First-principles data

1. ZrO2 (P42/nmc), -1.5% biaxial strain in the (001) plane, other dimensions held: rigid-ion Morse (force field) (remark: doubtful) E(ε) − E(0) 12.81 meV/atom, half-trace of the in-plane stress tensor (compression negative) -12.87 GPa